Formula  Symmetry  Method  Mean electron mass [m_e]
C12H36Cl2MoP4  No. 121  r2SCAN+rVV10  6.80
NaAg2F3  No. 59  r2SCAN  0.52